Simulation summary

an isolated pair of neutral Al and Hf atoms (lowest electronic state found, spin-unrestricted) was studied in scalar-relativistic ωB97M-V (remark: unlike r2SCAN's), where its number of unpaired electrons (nα − nβ) at r = 0.6 Å equals 1 and its number of unpaired electrons (nα − nβ) at r = 1.1 Å equals 1.
Within scalar-relativistic ωB97M-V, an isolated La⁰–Ta⁰ atom pair (lowest-lying state found, unrestricted orbitals) (remark: unlike r2SCAN's) is found to have a number of unpaired electrons (nα − nβ) at r = 1.5 Å of 2, a number of unpaired electrons (nα − nβ) at r = 1.6 Å of 2 and a number of unpaired electrons (nα − nβ) at r = 1.8 Å of 2.
an isolated Pt⁰–Au⁰ atom pair (lowest-lying state found, unrestricted orbitals) was studied in scalar-relativistic r2SCAN (remark: spin-contaminated, so the true ground state's may differ), where its number of unpaired electrons (nα − nβ) at r = 0.45 Å equals 1 and its number of unpaired electrons (nα − nβ) at r = 1.3 Å equals 1.
Within scalar-relativistic CCSD(T), an isolated I⁰–Os⁰ atom pair (lowest-lying state found, unrestricted orbitals) (remark: unlike r2SCAN's) is found to have a number of unpaired electrons (nα − nβ) at r = 1.2 Å of 1 and a number of unpaired electrons (nα − nβ) at r = 1.6 Å of 1.
an isolated H⁰–B⁰ atom pair (lowest-lying state found, unrestricted orbitals) was studied in scalar-relativistic r2SCAN, where its number of unpaired electrons (nα − nβ) at r = 0.25 Å equals 0.00, its number of unpaired electrons (nα − nβ) at r = 0.3 Å equals 0.00, its number of unpaired electrons (nα − nβ) at r = 0.35 Å equals 0.00, its number of unpaired electrons (nα − nβ) at r = 0.4 Å equals 0.00, its number of unpaired electrons (nα − nβ) at r = 0.45 Å equals 0.00 and its number of unpaired electrons (nα − nβ) at r = 0.5 Å equals 0.00.
Within scalar-relativistic LDA, an isolated B⁰–Cr⁰ atom pair (lowest-lying state found, unrestricted orbitals) (remark: unlike r2SCAN's) is found to have a number of unpaired electrons (nα − nβ) at r = 0.6 Å of 1, a number of unpaired electrons (nα − nβ) at r = 1.2 Å of 1, a number of unpaired electrons (nα − nβ) at r = 1.3 Å of 1 and a number of unpaired electrons (nα − nβ) at r = 1.6 Å of 3.
an isolated pair of neutral Sr and Y atoms (lowest electronic state found, spin-unrestricted) was studied in scalar-relativistic CCSD(T) (remark: unlike r2SCAN's), where its number of unpaired electrons (nα − nβ) at r = 1 Å equals 1 and its number of unpaired electrons (nα − nβ) at r = 3 Å equals 3.
an isolated pair of neutral Li and Zr atoms (lowest electronic state found, spin-unrestricted) was studied in scalar-relativistic CCSD(T) (remark: unlike r2SCAN's), where its number of unpaired electrons (nα − nβ) at r = 0.35 Å equals 1, its number of unpaired electrons (nα − nβ) at r = 1.6 Å equals 1, its number of unpaired electrons (nα − nβ) at r = 1.8 Å equals 1 and its number of unpaired electrons (nα − nβ) at r = 2 Å equals 3.
Within scalar-relativistic r2SCAN, an isolated Ca⁰–Rb⁰ atom pair (lowest-lying state found, unrestricted orbitals) is found to have a number of unpaired electrons (nα − nβ) at r = 0.25 Å of 1, a number of unpaired electrons (nα − nβ) at r = 0.3 Å of 1, a number of unpaired electrons (nα − nβ) at r = 0.35 Å of 1, a number of unpaired electrons (nα − nβ) at r = 0.4 Å of 1, a number of unpaired electrons (nα − nβ) at r = 0.45 Å of 1 and a number of unpaired electrons (nα − nβ) at r = 0.5 Å of 1.
Within scalar-relativistic CCSD(T), an isolated pair of neutral N and Sc atoms (lowest electronic state found, spin-unrestricted) (remark: the basis may hold a barely bound electron too tightly; unlike r2SCAN's) is found to have a number of unpaired electrons (nα − nβ) at r = 0.5 Å of 2.
Within scalar-relativistic CCSD(T), an isolated pair of neutral Mg and Ni atoms (lowest electronic state found, spin-unrestricted) (remark: unlike r2SCAN's) is found to have a number of unpaired electrons (nα − nβ) at r = 0.9 Å of 0.00 and a number of unpaired electrons (nα − nβ) at r = 1.8 Å of 0.00.
Within scalar-relativistic r2SCAN, an isolated Sr⁰–Hg⁰ atom pair (lowest-lying state found, unrestricted orbitals) is found to have a number of unpaired electrons (nα − nβ) at r = 0.35 Å of 2, a number of unpaired electrons (nα − nβ) at r = 0.4 Å of 4, a number of unpaired electrons (nα − nβ) at r = 0.45 Å of 4, a number of unpaired electrons (nα − nβ) at r = 0.5 Å of 4, a number of unpaired electrons (nα − nβ) at r = 0.6 Å of 4 and a number of unpaired electrons (nα − nβ) at r = 0.7 Å of 2.
Within scalar-relativistic PBE0, an isolated F⁰–Ar⁰ atom pair (lowest-lying state found, unrestricted orbitals) (remark: unlike r2SCAN's) is found to have a number of unpaired electrons (nα − nβ) at r = 0.1 Å of 3.
an isolated Cs⁰–La⁰ atom pair (lowest-lying state found, unrestricted orbitals) was studied in scalar-relativistic CCSD(T) (remark: unlike r2SCAN's), where its number of unpaired electrons (nα − nβ) at r = 3 Å equals 2.
an isolated pair of neutral Li and Ni atoms (lowest electronic state found, spin-unrestricted) was studied in scalar-relativistic r2SCAN, where its number of unpaired electrons (nα − nβ) at r = 0.3 Å equals 1, its number of unpaired electrons (nα − nβ) at r = 0.35 Å equals 1, its number of unpaired electrons (nα − nβ) at r = 0.4 Å equals 1, its number of unpaired electrons (nα − nβ) at r = 0.45 Å equals 1, its number of unpaired electrons (nα − nβ) at r = 0.5 Å equals 1 and its number of unpaired electrons (nα − nβ) at r = 0.6 Å equals 1.
an isolated Be⁰–Cr⁰ atom pair (lowest-lying state found, unrestricted orbitals) was studied in scalar-relativistic r2SCAN, where its number of unpaired electrons (nα − nβ) at r = 0.07 Å equals 2, its number of unpaired electrons (nα − nβ) at r = 0.1 Å equals 2, its number of unpaired electrons (nα − nβ) at r = 0.35 Å equals 2, its number of unpaired electrons (nα − nβ) at r = 1 Å equals 2, its number of unpaired electrons (nα − nβ) at r = 1.2 Å equals 2 and its number of unpaired electrons (nα − nβ) at r = 1.8 Å equals 6.